Within r2SCAN, La5NSe4 (P-1) (spin polarization neglected) is found to have an average volume per atom of 26.4 A^3/atom.